Computed values

compound & symmetry & system & functional & result \\
\hline
Zr2Al3Pb2C3 & P6_3/mmc, no. 194 & non-spin-polarized & r2SCAN+rVV10 & volumetric mass density 7.47 g/cm^3; energy of cohesion 5.60 eV atom⁻¹; DOS(E_F) 0.264 per eV per atom \\
Rb2HgSe2 & I4/mmm, no. 139 & - & r2SCAN+rVV10, with faces that a learned potential relaxed and DFT didn't & E_form of a 5 nm particle from MLFF-relaxed slabs not re-relaxed in DFT -0.910 eV atom⁻¹ \\